D88 Zr₅Si₃, substitutional Nb impurity at the Zr site (Nb_Zr) (8-fold site), 1 of 20 replaced
functional: r2SCAN+SOC
remark: doubtful: it includes the strain energy of another functional's geometry
substitution energy: 0.1 eV

Cd3HgSSe3 (space group Amm2)
functional: DFT (PBEsol)
polycrystalline shear modulus in the Voigt-Reuss-Hill approximation: 15.56 GPa
VRH Young's modulus: 42.63 GPa
maximum zone-centre vibrational frequency of the computational cell: 261.4 1/cm
mixing enthalpy with respect to Amm2 Cd₄SSe₃ and Amm2 Hg₄SSe₃: 5.686 meV per atom
Poisson's ratio from the Hill-averaged bulk and shear moduli: 0.370
polycrystalline longitudinal elastic wave velocity vl: 3.509 km s⁻¹